crystal & system & functional & nearest-neighbor Ti-Si distance (shortest) [angstrom] & nearest-neighbor Ti-Mo distance (shortest) [angstrom] & Bader charge qB of the Ti impurity [e] & GB expansion along the plane normal, referenced to the clean GB [angstrom] \\
\hline
substitutional Ti on the Si site at the (112)[1-10] symmetric tilt grain boundary of C11b MoSi2 & 1.22 solutes per nm² of boundary & r2SCAN & 2.56 & 2.71 & 1.34 & 0.03 \\